Simulation summary

bare Si(100) p(2×2) surface with tilted dimers, surface Si atom (bonded to 4 Si, and to Si of the adsorbate; 1.7 Å below the adsorbate-free surface's top heavy atom) beside reacted SiCl2 (split into ClSi (on Si) and Cl (on Si)), coverage 0.85 × 10¹⁴ cm⁻²
functional: r2SCAN+rVV10
remark: other products may be lower
minimum bond distance r_min(Si–Si): 2.34 Å
longest Si–Si bond: 2.41 Å
silicon–silicon bond length to the adsorbed species: 2.59 Å